amorphous InGaZnO4, O atom (bonded to 3 In and 1 Zn; 2.61 Å from the defect) at an O vacancy (charge 0; the missing O was bonded to 3 In and 1 Ga; nearest metals Ga at 1.4 Å, In at 1.9 Å, In at 2.2 Å, In at 2.6 Å and Ga at 3.4 Å) / HSE06 on r2SCAN geometries (remark: such values missed their lab check; a learned potential made the glass) / nuclear quadrupole coupling constant C_Q of ¹⁷O: 1.79 MHz